Computed values

r²SCAN gives ScCuSi in P6̄2m a density of states at the Fermi level of 0.16 per eV per atom.

r²SCAN predicts that GaZr₄N₂S in P6̄m2 has a minimum zirconium–nitrogen bond distance d_min of 2.26 angstrom, a minimum zirconium–sulfur bond distance d_min of 2.65 angstrom and a minimum gallium–zirconium bond distance d_min of 2.92 angstrom.

r²SCAN+rVV10 predicts that W2TeSe3 in P3m1 has a ratio of bulk modulus to shear modulus of 1.33, a longitudinal wave velocity of 3.27 km/s, a vt of 2.00 km/s, a Debye-averaged speed of sound of 2.21 km/s, a TD of 236 K and a κph,min of 0.52 W/mK.

r²SCAN predicts that BaCo₂S₃ in Cmcm has an electron effective mass along a of 0.97 mₑ, an electron effective mass along c of 0.98 mₑ and an electron effective mass me* along the b direction of 2.5 mₑ.

r²SCAN predicts that Na2VOF5 in P1 has an electric field gradient Vzz at V of -8.93 ×10²¹ V/m², an EFG asymmetry (V) of 0.15, a magnitude of CQ(V) of 11.2 MHz, a position of the highest-frequency peak in the vanadium NQR spectrum of 2.40 MHz, an electric field gradient Vzz at O of -3.19 ×10²¹ V/m² and an EFG asymmetry (O) of 0.13.

HSE predicts that Co₈O₂(AsO₆)(AsO₄)₂ in C2/m has a calculated electronic band gap of 0.38 eV.

r²SCAN gives Sc₆Ru₅Ir in Immm a wavelength at the reflectance minimum of 660 nm and a reflectivity at the dip of 29 %.

r²SCAN+U predicts that CuMg₄O₅ in I4/mmm has an electric field gradient Vzz at Cu of 22.0 ×10²¹ V/m², an EFG asymmetry (Cu) of 0.00, a magnitude of CQ(Cu) of 117 MHz and a position of the highest-frequency peak in the copper NQR spectrum of 58.5 MHz.